Computed values

When PtO adsorbed on Pt(111) is calculated with rev-vdW-DF2, the shortest bond between an Pt atom of the adsorbate and an Pt atom of the surface is 2.55 Å and the platinum–oxygen bond length in the adsorbate is 1.74 Å.